Calculated properties

## full-Heusler Ru2HfAl
DFT-r2SCAN results
⟨q_Bader⟩(Ru): -1.65 e
⟨q_Bader⟩(Hf): 1.59 e
⟨q_Bader⟩(Al): 1.70 e